H$_6$Na$_2$O$_{10}$SSe (P1, no. 1) by rev-vdW-DF2 -> electron band mass 0.85 mₑ